Calculated properties

Crystal, Space group, Case, Theory, Remark, Result
Hf₂Ni₃, I4/mmm, -, r²SCAN+rVV10, the magnetic order is undecided, largest atomic moment 0.25 μB; magnetisation 0.00 T; size of the spin polarisation at Fermi level 0.00 %; lead of parallel spins over the best other order -1 meV per magnetic atom
BaSn₃O₄, P6̄2c, -, G0W0 from r²SCAN, -, "electrons' onset of fast impact ionisation by G0W0 5.86 eV; calculated band gap by G0W0, as the ionisation rates use it 3.05 eV; holes' onset of fast impact ionisation by G0W0 5.1 eV; lifetime of electrons 15 eV above the conduction bottom by G0W0 0.67 fs"
Na₅YO₄, Immm, -, HSE06, -, net moment 0.00 μB/atom
CuCd₂BS₄, I4̄, -, r²SCAN, -, energy of formation -0.59 eV/atom
SrAg₂Bi₂, P4/nmm, -, r²SCAN, -, density 8.43 g/cm³; cohesive energy 2.80 eV/atom; states at Fermi level 0.27 per eV per atom
NaBa₄Cd₃, Pmmm, -, r²SCAN, -, energy of formation -0.25 eV/atom
BaCu₃Ga₂, Cmmm, spin-orbit: if heavy, r²SCAN, -, "phonon-limited resistivity at 300 K along the best direction 20.13 μΩ cm; ratio of the highest to the lowest resistivity by direction 2.11; phonon-limited resistivity at 77 K by Ziman's formula in r2SCAN, with any correction for spin-orbit coupling 5.23 μΩ cm; rise of the phonon-limited resistivity with temperature at 300 K in r2SCAN, with any correction for spin-orbit coupling 0.345 % per K; Drude lifetime of the electrons at 300 K in r2SCAN, with any correction for spin-orbit coupling 5.9 fs; plasma energy in r2SCAN, with any correction for spin-orbit coupling 5.71 eV"
PrPdH₄, Cmcm, -, HSE06, -, volume 10.2 Å³/atom